Simulation summary

IGZO (InGaZnO₄) [P2/m], substitutional Sn impurity at the Ga site paired with a substitutional Sn impurity at the Ga site, ordered arrangement of the alloy atoms / DFT (r2SCAN) / lowest energy found at a separation of 4.51 Å relative to the nearest-neighbor pair (charge state +2) -0.15 eV / lowest energy found at a separation of 4.61 Å relative to the nearest-neighbor pair (charge state +2) -0.16 eV
monoclinic HfO2 [P21/c], N on O's site next to Nb on Hf's site / DFT (r2SCAN) / lowest energy found at a separation of 4.6 Å relative to the nearest-neighbor pair (charge state 0) 0.51 eV / lowest energy found at a separation of 4.92 Å relative to the nearest-neighbor pair (charge state 0) 0.53 eV
zinc-blende SiGe [F-43m], As on Si's site next to As on Si's site, an ordered alloy / DFT (r2SCAN) (remark: As_Si–As_Si(+2) can rearrange into a lower defect; As_Si–As_Si can rearrange into a lower defect) / lowest energy found at a separation of 5.55 Å relative to the nearest-neighbor pair (charge state +2) -0.07 eV
zinc-blende GaAs [F-43m], N on As's site next to Se on As's site / DFT (r2SCAN) / lowest energy found at a separation of 5.67 Å relative to the nearest-neighbor pair (charge state +1) -0.01 eV
silicon (Si), C on a lattice site paired with Sn on a lattice site / DFT (r2SCAN) / lowest energy found at a separation of 3.85 Å relative to the nearest-neighbor pair (charge state 0) 0.24 eV / lowest energy found at a separation of 4.52 Å relative to the nearest-neighbor pair (charge state 0) 0.36 eV / lowest energy found at a separation of 5.45 Å relative to the nearest-neighbor pair (charge state 0) 0.32 eV
magnesium oxide (MgO), substitutional F impurity at the O site paired with a substitutional Ga impurity at the Mg site / DFT (r2SCAN) / lowest energy found at a separation of 3.64 Å relative to the nearest-neighbor pair (charge state +2) -0.26 eV / lowest energy found at a separation of 4.7 Å relative to the nearest-neighbor pair (charge state +2) -0.27 eV
β-gallium oxide, substitutional In impurity at the Ga site paired with a substitutional S impurity at the O site / DFT (r2SCAN) / lowest energy found at a separation of 3.53 Å relative to the nearest-neighbor pair (charge state 0) -0.20 eV / lowest energy found at a separation of 3.65 Å relative to the nearest-neighbor pair (charge state 0) -0.26 eV / lowest energy found at a separation of 4.4 Å relative to the nearest-neighbor pair (charge state 0) 0.00 eV
zinc-blende InP [F-43m], Cd on In's site next to Cd on In's site / DFT (r2SCAN) / lowest energy found at a separation of 5.91 Å relative to the nearest-neighbor pair (charge state -2) -0.10 eV
gallium nitride (GaN), substitutional Ge impurity at the Ga site paired with a substitutional Zn impurity at the Ga site / DFT (r2SCAN) / lowest energy found at a separation of 4.5 Å relative to the nearest-neighbor pair (charge state 0) 0.17 eV
aluminum nitride (AlN), substitutional Ca impurity at the Al site paired with an Al vacancy / DFT (r2SCAN) (remark: Ca_Al–v_Al(-4) may not be converged; Ca_Al–v_Al can rearrange into a lower defect) / lowest energy found at a separation of 4.37 Å relative to the nearest-neighbor pair (charge state -4) 0.28 eV
wurtzite ZnO [P63mc], Ga on Zn's site next to Si on Zn's site / DFT (r2SCAN) / lowest energy found at a separation of 4.56 Å relative to the nearest-neighbor pair (charge state +3) -0.42 eV
germanium (Ge), Bi on a lattice site paired with Sn on a lattice site / DFT (r2SCAN) / lowest energy found at a separation of 4.01 Å relative to the nearest-neighbor pair (charge state +1) -0.01 eV / lowest energy found at a separation of 4.71 Å relative to the nearest-neighbor pair (charge state +1) -0.04 eV / lowest energy found at a separation of 5.68 Å relative to the nearest-neighbor pair (charge state +1) -0.03 eV
gallium phosphide (GaP), substitutional Si impurity at the Ga site paired with a Ga vacancy / DFT (r2SCAN) (remark: Si_Ga–v_Ga can rearrange into a lower defect) / lowest energy found at a separation of 5.45 Å relative to the nearest-neighbor pair (charge state -2) 0.31 eV
zinc blende boron nitride, substitutional C impurity at the B site paired with a substitutional Mg impurity at the B site / DFT (r2SCAN) / lowest energy found at a separation of 3.61 Å relative to the nearest-neighbor pair (charge state 0) 0.20 eV
cassiterite (tin dioxide), substitutional Nb impurity at the Sn site paired with a substitutional Sb impurity at the Sn site / DFT (r2SCAN) / lowest energy found at a separation of 4.76 Å relative to the nearest-neighbor pair (charge state +2) -0.06 eV
monoclinic ZrO2 [P21/c], Y on Zr's site next to Y on Zr's site / DFT (r2SCAN) / lowest energy found at a separation of 4.56 Å relative to the nearest-neighbor pair (charge state -2) -0.04 eV
alpha-alumina [R3̄c], substitutional La impurity at the Al site paired with a substitutional Zr impurity at the Al site / DFT (r2SCAN) / lowest energy found at a separation of 3.85 Å relative to the nearest-neighbor pair (charge state +1) 0.75 eV
rutile germanium dioxide, substitutional F impurity at the O site paired with a Ge vacancy / DFT (r2SCAN) (remark: F_O–v_Ge can rearrange into a lower defect) / lowest energy found at a separation of 3.35 Å relative to the nearest-neighbor pair (charge state -3) 1.46 eV / lowest energy found at a separation of 3.45 Å relative to the nearest-neighbor pair (charge state -3) 1.50 eV / lowest energy found at a separation of 3.93 Å relative to the nearest-neighbor pair (charge state -3) 1.62 eV / lowest energy found at a separation of 4.33 Å relative to the nearest-neighbor pair (charge state -3) 1.35 eV / lowest energy found at a separation of 4.41 Å relative to the nearest-neighbor pair (charge state -3) 1.42 eV
bixbyite indium oxide, substitutional Zn impurity at the In site paired with an O vacancy / DFT (r2SCAN) / lowest energy found at a separation of 3.83 Å relative to the nearest-neighbor pair (charge state +1) 0.69 eV / lowest energy found at a separation of 4.03 Å relative to the nearest-neighbor pair (charge state +1) 0.75 eV / lowest energy found at a separation of 4.28 Å relative to the nearest-neighbor pair (charge state +1) 0.78 eV / lowest energy found at a separation of 4.3 Å relative to the nearest-neighbor pair (charge state +1) 0.78 eV / lowest energy found at a separation of 4.31 Å relative to the nearest-neighbor pair (charge state +1) 0.71 eV / lowest energy found at a separation of 4.34 Å relative to the nearest-neighbor pair (charge state +1) 0.69 eV
C [Fd-3m], Ge on C's site next to P on C's site / DFT (r2SCAN) / lowest energy found at a separation of 2.52 Å relative to the nearest-neighbor pair (charge state +1) -2.07 eV / lowest energy found at a separation of 2.95 Å relative to the nearest-neighbor pair (charge state +1) -2.08 eV / lowest energy found at a separation of 3.56 Å relative to the nearest-neighbor pair (charge state +1) -1.95 eV
rhombohedral lanthanum aluminate [R3̄c], substitutional F impurity at the O site paired with a substitutional Sr impurity at the La site / DFT (r2SCAN) / lowest energy found at a separation of 4.56 Å relative to the nearest-neighbor pair (charge state 0) 0.10 eV / lowest energy found at a separation of 4.64 Å relative to the nearest-neighbor pair (charge state 0) 0.11 eV / lowest energy found at a separation of 4.65 Å relative to the nearest-neighbor pair (charge state 0) 0.11 eV / lowest energy found at a separation of 4.74 Å relative to the nearest-neighbor pair (charge state 0) 0.11 eV
2H-tungsten diselenide, substitutional Cl impurity at the Se site paired with a Se vacancy / DFT (r2SCAN) / lowest energy found at a separation of 4.68 Å relative to the nearest-neighbor pair (charge state +1) 0.23 eV / lowest energy found at a separation of 4.93 Å relative to the nearest-neighbor pair (charge state +1) 0.13 eV
CuAu-I ordered InGaAs₂ [P4̄m2], substitutional C impurity at the As site paired with a substitutional Te impurity at the As site, ordered arrangement of the alloy atoms / DFT (r2SCAN) / lowest energy found at a separation of 5.87 Å relative to the nearest-neighbor pair (charge state 0) 0.14 eV / lowest energy found at a separation of 5.92 Å relative to the nearest-neighbor pair (charge state 0) 0.14 eV
zircon-type hafnium silicate, substitutional N impurity at the O site paired with a substitutional P impurity at the Si site / DFT (r2SCAN) / lowest energy found at a separation of 3.3 Å relative to the nearest-neighbor pair (charge state 0) 0.82 eV / lowest energy found at a separation of 3.53 Å relative to the nearest-neighbor pair (charge state 0) 0.86 eV / lowest energy found at a separation of 3.99 Å relative to the nearest-neighbor pair (charge state 0) 0.75 eV / lowest energy found at a separation of 4.34 Å relative to the nearest-neighbor pair (charge state 0) 0.86 eV